Calculated properties

compound & space group & case & expt. & method & remark & result \\
\hline
VTi$_2$ZrN$_4$ & P2/m, #10 & - & - & DFT (PBEsol) & - & net magnetic moment μ 0.07 μ_B/atom \\
BaPdF$_4$ & I4/mcm, #140 & under biaxial strain of -0.75% in the (110) plane & - & DFT (PBE) & - & strain perpendicular to the (110) plane 0.732 % \\
cubic CaTiO3 & Pm-3m & +2% biaxial strain in the (001) plane, other dimensions held & unstrained CaTiO3 (orthorhombic perovskite, Pnma): smallest direct gap 3.5 eV (Gamma-Gamma, approximate) & DFT (PBEsol) & - & theoretical minimum direct band gap 2.211 eV \\
InGaPAs & Pmm2, #25 & - & - & DFT (PBEsol) & without LO-TO splitting & highest Γ-point phonon frequency 319 1/cm \\